Computed values

When diffusion of the interstitial O along the Σ3 (111)[1-10] symmetric tilt grain boundary in fluorite NiSi2 is calculated with DFT (PBEsol) (remark: not checked against measurements), the segregation energy of the defect from the NiSi2 lattice interior (negative = trapped at the boundary) is -1.59 eV.